Computed values

Formula  Space group  System  Method  Remark  Debye characteristic temperature from elastic data [K]
ordered Ge0.75Sn0.25  Cm  -  PBE  doubtful  282.2
ZrSnSi2O8  I-4m2  -  PBEsol  -  653.0
TaScS2  P-3m1  -  PBE  -  442.0
SrAs2O6  P-31m  lattice fixed to that of CaAs2O6  PBE  -  538.2